{"compound": "Co", "space_group": "P63/mmc", "system": "Y on Co's site at the basal ⟨a⟩ edge dislocation, Burgers vector 1/3⟨11-20⟩, line along ⟨1-100⟩, glide plane (0001), one defect per 8.7 Å of line", "method": "RPBE", "distance from Y to its nearest atom (in the bulk) [Å]": 2.66, "Löwdin charge of Y (in the bulk) [e]": -0.61, "Hirshfeld moment of Y (in the bulk) [μB]": 0.27}